Task: estimate the WC result for LiRhPtBi in F-43m (at 6 GPa).
Answer: mean Fermi speed 3.022 10⁵ m/s

Q: What does GGA-PBEsol give for tetragonal Hf2AgCd in P4mm, tetragonal (+3% biaxial strain parallel to (001))?
A: The mean Fermi speed is 5.234 10⁵ m/s, the E_strain is 9.959 meV/atom and the average in-plane stress (tensile positive) is 2.846 GPa.

Q: What does rev-vdW-DF2 give for tetragonal AgCuAl2 in P4mm, tetragonal (remark: doubtful)?
A: The mean Fermi speed is 8.945 10⁵ m/s.

Q: What does PBE+D3 give for orthorhombic InAlAsN in Pmm2, orthorhombic (+0.75% biaxial strain parallel to (001))?
A: The mean Fermi speed is 7.400 10⁵ m/s.

Q: What does LDA give for hexagonal EuGe2 in P6/mmm, hexagonal (+3% biaxial strain parallel to (0001))?
A: The mean Fermi speed is 3.027 10⁵ m/s, the largest atomic spin magnetic moment is 6.499 μ_B, the E_strain is 17.85 meV/atom and the average in-plane stress (tensile positive) is 4.405 GPa.

Task: estimate the GGA-PBEsol result for delafossite CuScO2 in R-3m (at 6 GPa) (remark: doubtful).
Answer: mean Fermi speed 1.761 10⁵ m/s

Task: estimate the LDA result for orthorhombic SrPb in Cmcm, orthorhombic (remark: doubtful).
Answer: mean Fermi speed 4.526 10⁵ m/s

Q: What does GGA-PBE give for tetragonal Cu2InSb in P4/mmm, tetragonal (at the lattice parameters of Ag2InSb)?
A: The mean Fermi speed is 8.738 10⁵ m/s.

Q: What does GGA-PBEsol give for hcp Co in P63/mmc, hexagonal (+2.4% biaxial strain parallel to (0001)) (remark: doubtful)?
A: The mean Fermi speed is 3.400 10⁵ m/s and the E_strain is 17.33 meV/atom.

Q: What does GGA-PBE give for rhombohedral NiAg in R-3m, rhombohedral?
A: The mean Fermi speed is 3.114 10⁵ m/s.

Task: estimate the PBE+SOC result for B2 LiAg (remark: doubtful).
Answer: mean Fermi speed 8.796 10⁵ m/s

Q: What does GGA-PBEsol give for cubic LiZnAuSn in F-43m, cubic (remark: doubtful)?
A: The mean Fermi speed is 10.55 10⁵ m/s.

Task: estimate the GGA-PBE result for VC2 in P6/mmm (on the lattice of VB2) (remark: doubtful).
Answer: mean Fermi speed 5.219 10⁵ m/s

Q: What does r2SCAN+rVV10 give for cubic MnPt3 in Pm-3m, cubic (at the lattice parameters of MnCo3) (remark: doubtful)?
A: The mean Fermi speed is 5.526 10⁵ m/s.

Q: What does PBEsol+D3 give for Cu3Ge in P-6m2 (remark: doubtful)?
A: The mean Fermi speed is 8.497 10⁵ m/s.

Task: estimate the r²SCAN result for cubic PtBi in Pm-3m, cubic (remark: doubtful).
Answer: mean Fermi speed 10.76 10⁵ m/s